First-principles data

crystal & system & theory & remark & ¹⁷O isotropic hyperfine coupling constant [MHz] & ¹⁷O hyperfine principal value (smallest in magnitude) [MHz] & ¹⁷O hyperfine coupling A$_{yy}$ (intermediate-magnitude principal value) [MHz] & ¹⁷O hyperfine coupling A$_{zz}$ (largest-magnitude principal value) [MHz] \\
\hline
reduced-density amorphous InGaZnO$_{4}$ (ρ = 5.53 g cm⁻³) & O atom (neighbours Ga at 1.81 Å (which has 4 O), Ga at 1.88 Å (4 O), In at 2.18 Å (4 O); 3.3 Å from the defect) at an O vacancy holding one H (charge 0; as H on metal; the missing O was bonded to 2 In and 1 Zn; nearest metals In at 1.9 Å, In at 2.3 Å, Zn at 2.4 Å, In at 3.2 Å and Zn at 3.3 Å) & LAK on r²SCAN geometries & not checked against measurements; a learned potential made the glass; this form is never the stable one in HSE06 & -58.2 & -51.5 & -51.6 & -71.4 \\